DFT results

| compound | symmetry | system | functional | remark | result |
|---|---|---|---|---|---|
| ferroelectric orthorhombic hafnium oxide | - | C-vacancy pair (C$_\text{O}$–V$_\text{O}$), charge +3, spin 1/2, on the O site with 3 Hf at a mean 2.10 Å and the O site with 4 Hf at a mean 2.18 Å, about C1 symmetry, nucleus: C with 1 O at 1.40 Å and 3 Hf at 2.20 to 2.50 Å, part of the defect and with the most spin | r²SCAN on HSE06 geometries | the electron may be partly the host's own | net spin on the atom (in its Voronoi cell) 0.654 electrons |
| zinc-blende Si$_{0.5}$Ge$_{0.5}$ | - | substitutional Ag on the Si site, an ordered alloy, charge 0, spin 1/2, about Cs symmetry, nucleus: Ge with 3 Si at 2.36 to 2.38 Å and 1 Ag at 2.47 Å, 4.09 Å from the atom with the most spin | r²SCAN on HSE06 geometries | not the lowest state that a search found; not HSE06's ground state; may be spin-contaminated; sensitive to the k-mesh | net spin on the atom (in its Voronoi cell) 0.132 electrons |
| ordered Hf$_{0.5}$Zr$_{0.5}$O$_2$ | Pc | La-H pair (La$_\text{Hf}$–H$_\text{i}$), polar orthorhombic phase, Hf and Zr in alternate (001) planes, charge -1, spin 1/2, about C1 symmetry, nucleus: Zr with 7 O at 2.03 to 2.30 Å, 3.53 Å from the atom with the most spin | DD-PBE0 on HSE06 geometries | this charge is never the stable one | net spin on the atom (in its Voronoi cell) 0.007 electrons |
| quartz (silica) | P3$_2$21 | C-Li pair (C$_\text{Si}$–Li$_\text{i}$), charge 0, spin 1/2, about C1 symmetry, nucleus: Si with 4 O at 1.61 to 1.62 Å, 2.92 Å from the atom with the most spin | DD-PBE0 on HSE06 geometries | - | net spin on the atom (in its Voronoi cell) 0.012 electrons |
| m-zirconia | - | substitutional Pd on the Zr site, charge +1, spin 1/2, about C1 symmetry, nucleus: O with 3 Zr at 2.05 to 2.21 Å, 2.76 Å from the atom with the most spin | r²SCAN on HSE06 geometries | a lower, rearranged state exists | net spin on the atom (in its Voronoi cell) 0.063 electrons |
| gallium phosphide | - | O-vacancy pair (O$_\text{P}$–V$_\text{Ga}$), charge 0, spin 1, about C3v symmetry, nucleus: P with 3 Ga at 2.34 to 2.36 Å, with the most spin, mean of 3 alike | PBEsol on HSE06 geometries | - | net spin on the atom (in its Voronoi cell) 0.368 electrons |
| 4H-silicon carbide | - | Mg-S pair (Mg$_\text{Si}$–S$_\text{C}$), 4H polytype, charge +1, spin 1/2, on the quasi-cubic site of C and the quasi-cubic site of Si, about C1 symmetry, nucleus: Si with 4 C at 1.87 to 1.91 Å, 1.87 Å from the atom with the most spin | HSE06 | - | net spin on the atom (in its Voronoi cell) 0.003 electrons; net s spin on the atom (in its PAW sphere) -0.003 electrons; net p spin on the atom (in its PAW sphere) -0.007 electrons; net d spin on the atom (in its PAW sphere) 0.010 electrons |
| zircon-type hafnium silicate | - | Si-Ti pair (Si$_\text{Hf}$–Ti$_\text{Hf}$), charge +1, spin 1/2, about C1 symmetry, nucleus: Si with 5 O at 1.72 to 1.85 Å and 1 Si at 2.53 Å, part of the defect, 3.05 Å from the atom with the most spin | r²SCAN on HSE06 geometries | - | net spin on the atom (in its Voronoi cell) -0.002 electrons |
| rutile SnO2 | P42/mnm | N on O's site next to N on O's site, charge -1, spin 1/2, about Cs symmetry, nucleus: Sn with 5 O at 2.04 to 2.09 Å and 1 N at 2.10 Å, 2.1 Å from the atom with the most spin | DD-PBE0 on HSE06 geometries | - | net spin on the atom (in its Voronoi cell) -0.004 electrons |
| zircon (ZrSiO$_4$) | - | F-H pair (F$_\text{O}$–H$_\text{i}$), charge -1, spin 1/2, about C1 symmetry, nucleus: Si with 1 H at 1.46 Å, 3 O at 1.65 to 1.68 Å and 1 F at 1.96 Å, 3.63 Å from the atom with the most spin | PBEsol on HSE06 geometries | - | net spin on the atom (in its Voronoi cell) 0.012 electrons |
| germanium | - | Ga-vacancy pair (Ga$_\text{Ge}$–V$_\text{Ge}$), at the measured lattice, charge 0, spin 1/2, about Cs symmetry, nucleus: Ge with 4 Ge at 2.45 to 2.46 Å, 4.15 Å from the atom with the most spin, mean of 2 alike | r²SCAN on HSE06 geometries | sensitive to the k-mesh | net spin on the atom (in its Voronoi cell) 0.034 electrons |
| gallium arsenide | - | Pt interstitial, charge +1, spin 1/2, about C1 symmetry, nucleus: Ga with 4 As at 2.41 to 2.75 Å and 1 Pt at 2.49 Å, 2.75 Å from the atom with the most spin | r²SCAN on HSE06 geometries | - | net spin on the atom (in its Voronoi cell) 0.003 electrons |